Simulation summary

YbMg2Bi2 (P-3m1), holes
functional: r2SCAN + spin-orbit coupling
remark: The undoped crystal's own electrons and holes change the coefficient by 10 μV/K or more up to 10²¹ per cm³ at 300 K, up to 10²¹ at 600 K and up to 10²¹ at 900 K, and the second set's often at heavier doping and lower temperature too. Those values, of which some even have their sign reversed, hang on the overlap, and on giving electrons and holes the same relaxation time. r2SCAN can close a real gap; The holes are so heavy that they may hop rather than move in bands, which the calculation assumes
Seebeck coefficient at 900 K (doping 1e+18 per cm³): -93 μV/K
Seebeck coefficient at 900 K (doping 1e+19 per cm³): -93 μV/K
Seebeck coefficient at 900 K (doping 1e+20 per cm³): -94 μV/K
Seebeck coefficient at 900 K (doping 1e+21 per cm³): -106 μV/K

orthorhombic Cd2GeAs4 (Pnma, No. 62), mobile holes (h⁺)
functional: HSE06 + spin-orbit coupling
Seebeck coefficient at 300 K (doping 1e+18 per cm³): 403 μV/K
Seebeck coefficient at 300 K (doping 1e+19 per cm³): 211 μV/K
Seebeck coefficient at 300 K (doping 1e+20 per cm³): 71 μV/K
Seebeck coefficient at 300 K (doping 1e+21 per cm³): 38 μV/K

Mn2CrSe3S (Cm), at 300 K
functional: DFT-r2SCAN
remark: metallic, and in good metals electrons carry most of the heat; the lattice part leaves out scattering by electrons, so may be too high
lattice thermal conductivity (a): 1.6 W/(m K)
lattice thermal conductivity (b): 2.4 W/(m K)
lattice thermal conductivity (c): 1.7 W/(m K)

rhombohedral CaGa2As2O7 (R32, No. 155), mobile holes (h⁺)
functional: r2SCAN + spin-orbit coupling
Seebeck coefficient at 900 K (doping 1e+18 per cm³): 841 μV/K
Seebeck coefficient at 900 K (doping 1e+19 per cm³): 642 μV/K
Seebeck coefficient at 900 K (doping 1e+20 per cm³): 444 μV/K
Seebeck coefficient at 900 K (doping 1e+21 per cm³): 244 μV/K

Ba2VO2F5 (P-1), electrons
functional: HSE06 + spin-orbit coupling
remark: The electrons are so heavy that they may hop rather than move in bands, which the calculation assumes
Seebeck coefficient at 900 K (doping 1e+18 per cm³): -821 μV/K
Seebeck coefficient at 900 K (doping 1e+19 per cm³): -622 μV/K
Seebeck coefficient at 900 K (doping 1e+20 per cm³): -424 μV/K
Seebeck coefficient at 900 K (doping 1e+21 per cm³): -222 μV/K

tetragonal AgZn2AlTe4 (I-42m, No. 121)
functional: DFT-r2SCAN
mean static permittivity: 10.1
mean polar phonon: 26 meV
mean phonon: 17 meV

monoclinic Eu2GeOsO8 (C2, No. 5), T = 300 K
functional: DFT-r2SCAN
lattice thermal conductivity: 3.8 W/(m K)
isotopically pure lattice thermal conductivity: 3.8 W/(m K)
lattice thermal conductivity in 100 nm grains: 2.7 W/(m K)
lattice thermal diffusivity: 1.5 mm²/s
isochoric heat capacity: 2.52 MJ/(m³ K)
heat capacity weighted anharmonic linewidth percent of frequency: 1.9

monoclinic Ni(VO)2(PO4)2 (P21/c, No. 14), T = 600 K
functional: r2SCAN+U
median free path (heat carriers): 16 nm
median speed (heat carriers): 3.6 km/s
median lifetime (heat carriers): 3.8 ps